{"compound": "potassium chromite (KCrO₂)", "space_group": "#12", "method": "GGA-PBE", "average K-site bond length (6 nearest neighbors) [Å]": 2.652}
{"compound": "KSbO₂", "space_group": "#15", "method": "GGA-PBEsol", "average K-site bond length (6 nearest neighbors) [Å]": 2.831}